Crystal, Case, Functional, Remark, Offset of the Al0.25Ga0.75N-VBM-referenced Se 3d binding energy from the vacuum-referenced value for H2Se vapor [eV]
Si3N4 on the polar faces of Al0.25Ga0.75N, added Se atom (bonded to 2 Si at 2.27 to 2.29 Å and 1 Al at 2.38 Å; 1.4 Å into the amorphous Si3N4 from the interface at the metal face (0001) of Al0.25Ga0.75N) at an N dangling bond (backed by two Si and one Al) with Se in place of the N (charge 0; 1.4 Å into the amorphous Si3N4 from the interface at the metal face (0001) of Al0.25Ga0.75N) in a stack, PBEsol ΔSCF on HSE06 geometries, atoms' shifts narrowly missed their lab check; one small model of the interface, -9.20